Simulation summary

Task: estimate the HSE06 result for an O vacancy with added NH near the interface of amorphous SiO2 on amorphous InGaZnO4 (0.3 Å deep in a-SiO2, measured from interface 1) (remark: one site in one model; the passivant doesn't stay bonded at the defect; this method missed its lab check).
Answer: A_iso(17O) of the atom with the highest spin population, q = +4 -40.8 MHz

Q: What does HSE06 give for Mg on Al's site near the interface of amorphous Al2O3 on amorphous InGa3Zn2O8 (0.0 Å into the amorphous InGa3Zn2O8 from interface 1, at a site bonded to 5 O) (remark: one site in one model; this method missed its lab check)?
A: The A_iso(17O) of the atom with the highest spin population, q = 0 is -46.2 MHz.

Task: estimate the HSE06 result for a missing gallium atom with 2 added H near the interface of amorphous Al2O3 on amorphous InGaZnO4 (2.2 Å deep in a-InGaZnO4, measured from interface 1) (remark: one site in one model; this method missed its lab check).
Answer: A_iso(17O) of the atom with the highest spin population, q = 0 -74.2 MHz

Q: What does HSE06 give for C interstitial near the nitrided SiO2/4H-SiC interface on the polar faces (0.6 Å into the amorphous SiO2 from interface 2, the C face, (000-1), of 4H-SiC against nitrided SiO2, bonded to 1 C + 1 O at charge +2, bonded to 1 C + 1 O + 1 Si at charge -2) (remark: one site in one model; this method missed its lab check)?
A: The A_iso(17O) of the atom with the highest spin population, q = +1 is -29.0 MHz.

Task: estimate the HSE06 result for O interstitial near the amorphous HfO2/amorphous InGa3Zn2O8 interface (0.4 Å into the amorphous InGa3Zn2O8 from interface 2, bonded to 1 Ga + 1 Hf + 1 O at charge 0, bonded to 1 Ga + 2 Hf + 1 Zn at charge -2) (remark: one site in one model; this method missed its lab check).
Answer: A_iso(17O) of the atom with the highest spin population, q = -1 -57.9 MHz